According to r2SCAN+rVV10, chalcopyrite BeSiP2 has a density of 2.48 g/cm³, an energy above competing phases of -154 meV/atom and a cohesive energy of 4.41 eV/atom.